DFT results

bismuth tantalum oxide (Bi₃TaO₇) (C222₁, #20)
functional: HSE06
HSE06 conduction-band complexity factor: 2.1
effective mass m* of electrons along the axis of smallest mass from the HSE06 hybrid functional: 1.44 m_0
maximum eigenvalue of the electron effective mass tensor at the HSE06 level: 2.18 m_0
minimum same-k energy spacing from the lowest conduction band to the next near the conduction band minimum in HSE06: 0.11 eV
assured electron complexity factor (HSE06): 0.9
assured DOS mass md* for electrons from HSE06: 1.09 m_0